DFT (PBEsol) predicts that tetragonal monostrontium ruthenate (I4/mcm) ((110) biaxial strain, ε = +0.5%) has a net spin moment of 0.33 μB/atom. In the lab, unstrained SrRuO3 (orthorhombic perovskite, Pnma) shows a saturation moment per atom of 0.28 μB. rVV10 gives monoclinic VTi2Se4Te2 (C2/m) a V/N of 24.0 Å3/atom. SCAN gives tetragonal BNbO4 (I-4) a calculated minimum direct band gap of 5.115 eV. PET-MAD-S 1.6 (machine-learned potential) predicts that monoclinic ZnCd2Ge3As6 (C2) has a V/N of 24.5 Å3/atom. DFT (r2SCAN) gives orthorhombic Al4PAsSb2 (Pmm2) a ΔHf of -0.43 eV atom⁻¹. DFT (r2SCAN) predicts that Ga3AlPAs3 (Pmm2) (+0.75% uniaxial strain along [010]) has a maximum distance from As to its first-shell neighbors of 2.452 angstrom and a mean lateral strain ε_lat of -0.169 %. HISS predicts that monoclinic AlBiO2 (C2/m) has a V/N of 13.4 Å3/atom. optB86b-vdW gives tetragonal PtAlSi (P4/nmm) (fixed PtGaSi cell) a DOS within ~0.2 eV of EF of 0.393 states/eV per atom.